Calculated properties

Q: What does PBEsol give for a neutral carbon vacancy defect (next to 3 Nb and 1 Si) in NbSiC2 [Pmn2_1, no. 31] (32-atom cell, from the pure elements)?
A: The formation energy is 0.88 eV.

Task: estimate the r2SCAN result for Mg2CdHgSeTe3 [Pm, no. 6].
Answer: electron band mass 0.14 m_0